| formula | space group | system | method | remark | result |
|---|---|---|---|---|---|
| Pb4S3Te | C2/c | - | DFT (r2SCAN) | doubtful: it includes the strain energy of another functional's geometry | ΔE_f -0.60 eV/atom |
| Hf5MoIr4 | P4/mmm | - | SevenNet-l3i5 (machine-learned potential) | - | softest optical mode frequency at q = 0 (negative if unstable) 19.67 cm^-1 |
| Cs2WO3 | P-62c | - | DFT (PBEsol) | - | incompressibility 21 GPa |
| Ir2VAl | Fm-3m, #225 | keeping the Mn2VAl lattice | DFT (PBEsol) | - | magnetic moment per atom 0.43 μ_B/atom |